| Compound | Space group | Functional | Lattice parameter along the a axis [Å] | b [Å] | Cell length c [Å] |
|---|---|---|---|---|---|
| triclinic Sc$_8$RuCu$_2$ | #2 | r²SCAN | 4.756 | 6.270 | 8.261 |